Computed values

| Formula | Space group | System | Theory | Remark | net spin moment [μB/atom] | experimental value |
|---|---|---|---|---|---|---|
| AuCu3-type UPb3 | - | - | LDA (VWN) | not the ground state | 0.62 | - |
| Co3Pt | I4/mmm, #139 | - | GGA-PBEsol | - | 1.38 | - |
| La2MnIr4As3 | P-4m2 | - | r²SCAN | not the ground state | 0.40 | - |
| CuCo3Al2 | P4/mmm, #123 | - | BLYP | - | 0.17 | - |
| VCd3 | Pm-3m, #221 | - | AM05 | not the ground state | 0.62 | - |
| EuPt4Ag | F-43m, #216 | - | PBEsol+SOC | not the ground state | 1.09 | - |
| Mn3STe2 | P3m1, #156 | using the Zn3STe2 cell parameters | r²SCAN | - | 2.47 | - |
| Pd3CoPtNi5 | Pm, #6 | +1.5% isotropic strain within the (001) plane | BEEF-vdW | - | 0.65 | - |
| MnCo3Pd | Imm2 | - | SCAN+rVV10 | doubtful: the result may owe much to the strain of another method's geometry | 1.80 | - |
| B19 TiAu | Pmma | +1.5% uniaxial strain along [010] | LDA | - | 0.22 | - |
| Fe2B | I4/mcm, #140 | -2.4% isotropic strain within the (001) plane | r2SCAN+rVV10 | - | 1.51 | unstrained Fe2B (CuAl2 type, I4/mcm): saturation moment per atom = 1.27 μB |
| Ca2CoPt3 | R-3m, #166 | - | revTPSS | not the ground state | 0.31 | - |
| Rh2MnIn | P4/mmm, #123 | magnetic moments in a 120° spiral | WC | - | 0.00 | - |
| V2Se5 | P21/m, #11 | - | HSE06+D3(BJ) | - | 0.18 | - |
| Ce2Ir3PdSi4 | P-4m2, #115 | - | r²SCAN | - | 0.15 | - |
| Pt2PdFe9 | P4/mmm, #123 | uniaxial strain ε = -1.5% along [001] | PBEsol+SOC | - | 2.06 | - |
| AmOBr | - | atomically thin sheet, biaxial strain ε∥ = +1.5% | TM | - | 2.00 | - |
| FePt3Cd2 | P4/mmm, #123 | - | HSE06 | - | 0.68 | - |
| Fe9Co2Ni | P4/mmm, #123 | - | LDA | - | 2.19 | - |
| Ti3Co5Al4 | Pmm2 | - | r²SCAN | - | 0.19 | - |
| MnFeAu4Pd3 | P-1, #2 | P-1-type order, 67% pairs of dissimilar atoms | HSE06 | - | 0.94 | - |
| C15 PuPt2 | - | - | HSE06 | - | 1.73 | - |
| MoAu3 | Pmmn, #59 | - | OFR2 | - | 0.25 | - |
| PdCo2PtIn2 | P3m1, #156 | - | r²SCAN | doubtful: the cells may differ in a second way, such as a distortion that only some of them made, so their differences needn't come from the stated change | 0.61 | - |